Q: What does ωB97X-D3(BJ) give for Co(CO)3 + NH3 → CoH(NH2)(CO)3 (gas phase, oxidative addition) (remark: a species has a lower, rearranged form)?
A: The Hirshfeld charge of the cobalt atom in the product is 0.01 e.

Task: estimate the ωB97X-D3(BJ) result for the gas-phase oxidative addition Co(CO)3 + H2O → CoH(OH)(CO)3.
Answer: Hirshfeld charge of the cobalt atom in the product 0.04 e

Q: What does ωB97X-D3(BJ) give for Co(CO)3 + SiH2Cl2 → Co(SiH2Cl)Cl(CO)3 (gas phase, oxidative addition)?
A: The Hirshfeld charge of the cobalt atom in the product is -0.02 e.

Q: What does ωB97X-D3(BJ) give for Co(CH2CHCH2)(CO)2 + SiH2Cl2 → CoH(CH2CHCH2)(SiHCl2)(CO)2 (gas phase, oxidative addition) (remark: a species has a lower, rearranged form; the bond is only partly broken in the product)?
A: The Hirshfeld charge of the cobalt atom in the product is -0.05 e.

Q: What does ωB97X-D3(BJ) give for Co(CO)3 + CH3CH2I → Co(C2H5)I(CO)3 (gas phase, oxidative addition) (remark: the path may end in a higher isomer of the product)?
A: The Hirshfeld charge of the cobalt atom in the product is 0.03 e.

Q: What does ωB97X-D3(BJ) give for Co(CO)3 + SiH2Cl2 → CoH(SiHCl2)(CO)3 (gas phase, oxidative addition) (remark: the bond is only partly broken in the product)?
A: The Hirshfeld charge of the cobalt atom in the product is -0.05 e.